When a surface Zn atom (bonded to 3 O, and to O of the adsorbate; 1.4 Å below the adsorbate-free surface's top heavy atom) beside the adsorbed product of the step O-GaEt2* + H2O → O-GaEt(OH)* + C2H6 (earlier: GaEt3 binds at O-H and loses Et as C2H6) on hydroxylated wurtzite ZnO(0001) (5.6 bridging OH/nm²) (adsorption density 0.92 nm⁻²) is calculated with PBEsol ΔSCF on r2SCAN+rVV10 geometries (remark: its lab check passed, but had no case like this; the slab has an unscreened polarization field; the slab's own field lowers the top's lines by roughly 0.2 eV against the substrate's; the product may have lower forms), the ΔEB(Zn 2p3/2) relative to the substrate line is -0.10 eV.
When a surface Zn atom (bonded to 3 O, and to N of the adsorbate; 1.5 Å below the adsorbate-free surface's top heavy atom) beside intact adsorbed ZrCp(NMe2)3 on bare a-InGaZnO4 (adsorption density 0.86 nm⁻²) is calculated with r2SCAN ΔSCF on r2SCAN+rVV10 geometries (remark: its lab check passed, but had no case like this; one small patch, and a learned potential made the glass; at best metastable, as a reacted form is lower), the ΔEB(Zn 2p3/2) relative to the substrate line is -0.02 eV, the initial-state term of ΔEB(Zn 2p3/2) relative to the substrate line is 0.13 eV and the Zn 2p3/2 final-state shift vs. the substrate line is -0.15 eV.